At the DD-r²SCAN level, Ir_In in bixbyite indium(III) oxide (space group Ia-3, cubic) (most favourable atomic arrangement for each defect charge) (remark: the supercell may bias an open shell's anisotropy; not checked against measurements) shows a lowest (most negative or least positive) strain derivative of the formation energy among defect orientations, (001) biaxial tension, charge state +1, Fermi level at the valence band maximum of 49 meV/%, a maximum dE_f/dε over defect orientations for biaxial tensile strain in the (001) plane, q = +1, EF at the VBM of 80 meV/%, a lowest slope of formation energy vs. tensile strain among defect orientations, uniaxial stress along [110], charge +1, Fermi level at the valence band maximum of 16 meV/% and a formation energy change per unit tensile strain under [110] uniaxial stress, highest value over orientations, q = +1, EF at the valence band maximum of 32 meV/%.

According to DD-r²SCAN, the (N_O + Al_Ti) complex in anatase titanium dioxide (space group I41/amd, tetragonal) (most favourable atomic arrangement for each defect charge) (remark: the supercell may bias an open shell's anisotropy; not checked against measurements) has a biaxial strain coefficient of the formation energy ((001) plane, tensile strain positive) in charge state +1, Fermi energy at the valence-band maximum of 19 meV/%, a lowest slope of formation energy vs. tensile strain among defect orientations, uniaxial stress along [100], charge +1, Fermi level at the valence band maximum of -61 meV/% and a formation energy change per unit tensile strain under [100] uniaxial stress, highest value over orientations, q = +1, EF at the valence band maximum of 76 meV/%.

According to r2SCAN, the (N_O + Al_Ga) complex in IGZO (space group P2/m, monoclinic) (cation-ordered cell, minimum-energy defect configuration for every charge state) (remark: the pair may not be bound; the supercell may bias an open shell's anisotropy; not checked against measurements) has a strain derivative of the formation energy in charge state 0 under tensile biaxial strain in the (001) plane of 13 meV/% and a strain derivative of the defect formation energy under uniaxial tension along [100], charge state 0 of 8 meV/%.

At the DD-r²SCAN level, Y_Al in alpha-aluminum oxide (space group R-3c, rhombohedral) (most favourable atomic arrangement for each defect charge) (remark: the supercell may bias an open shell's anisotropy; not checked against measurements) shows a biaxial strain coefficient of the formation energy ((001) plane, tensile strain positive) in charge state +1, Fermi energy at the valence-band maximum of -383 meV/%, a lowest slope of formation energy vs. tensile strain among defect orientations, uniaxial stress along [100], charge +1, Fermi level at the valence band maximum of -156 meV/% and a formation energy change per unit tensile strain under [100] uniaxial stress, highest value over orientations, q = +1, EF at the valence band maximum of -108 meV/%.

At the DD-r²SCAN level, Fe on Mg's site in MgO (space group Fm-3m) (in its lowest form at each charge) (remark: the supercell may bias an open shell's anisotropy; not checked against measurements) shows a biaxial strain coefficient of the formation energy ((001) plane, tensile strain positive) in charge state -1, Fermi energy at the valence-band maximum of -80 meV/% and a first derivative of the defect formation energy with respect to tensile strain, [110] uniaxial stress, q = -1, Fermi level pinned at the top of the valence band of -37 meV/%.

At the r2SCAN level, B_Si in β-silicon nitride (most favourable atomic arrangement for each defect charge) (remark: the supercell may bias an open shell's anisotropy; not checked against measurements) shows a strain derivative of the formation energy in charge state 0 under tensile biaxial strain in the (001) plane of 102 meV/%, a dE_f/dε for uniaxial stress ∥ [100] (ε > 0 in tension, q = 0, min. over orientations) of 20 meV/% and a dE_f/dε for uniaxial stress ∥ [100] (ε > 0 in tension, q = 0, max. over orientations) of 36 meV/%.

According to r2SCAN, Fe on La's site in hexagonal La2O3 (space group P-3m1) (in its lowest form at each charge) (remark: the supercell may bias an open shell's anisotropy; not checked against measurements) has a strain derivative of the formation energy in charge state 0 under tensile biaxial strain in the (001) plane of 167 meV/%, a dE_f/dε for uniaxial stress ∥ [100] (ε > 0 in tension, q = 0, min. over orientations) of 31 meV/% and a dE_f/dε for uniaxial stress ∥ [100] (ε > 0 in tension, q = 0, max. over orientations) of 32 meV/%.

According to r2SCAN, interstitial Au in alpha-quartz SiO2 (space group P3221) (in its lowest form at each charge) (remark: the supercell may bias an open shell's anisotropy; not checked against measurements) has a biaxial strain coefficient of the formation energy ((001) plane, tensile strain positive) in charge state +2, Fermi energy at the valence-band maximum of -55 meV/%, a lowest slope of formation energy vs. tensile strain among defect orientations, uniaxial stress along [100], charge +2, Fermi level at the valence band maximum of -42 meV/% and a formation energy change per unit tensile strain under [100] uniaxial stress, highest value over orientations, q = +2, EF at the valence band maximum of 16 meV/%.